[PBEsol] ScGaAu2O6 (space group P2/m): calculated energy band gap = 1.03 eV
[LDA] rhombohedral Sn2GePb5 (space group R3m): density of states within about 0.2 eV of the Fermi energy = 0.259 states/eV per atom